At the collision-limit rate theory on PW6B95-D3(BJ)//ωB97X-D3(BJ) level, the gas-phase ligand exchange NbBr5 + AlI3 → NbBr4I + AlBrI2 (remark: not checked against measurements; no saddle was found, and the real rate may be far lower) shows a log10 of an upper bound on the rate constant in cm³ molecule⁻¹ s⁻¹ (100 °C, high-pressure limit) of -9.8, a log10 of an upper bound on the rate constant in cm³ molecule⁻¹ s⁻¹ (200 °C, high-pressure limit) of -9.8, a log10 of an upper bound on the rate constant in cm³ molecule⁻¹ s⁻¹ (300 °C, high-pressure limit) of -9.8 and a log10 of an upper bound on the rate constant in cm³ molecule⁻¹ s⁻¹ (400 °C, high-pressure limit) of -9.7.